{"compound": "K2CdGeS4", "space_group": "I-4", "method": "HSE06 hybrid DFT", "computed energy gap [eV]": 3.42}
{"compound": "Gd3GaO", "space_group": "Pm-3m", "system": "-3.6% uniaxial strain along [001], other dimensions held", "method": "HSE12s", "remark": "not the ground state", "computed energy gap [eV]": 0.00}